trigonal MgCd₂O₃ (No. 164), ε_biax = +1% in the (0001) plane by DFT-PBE -> frequency of the lowest Γ-point optical mode (negative values denote imaginary frequencies) 87.98 1/cm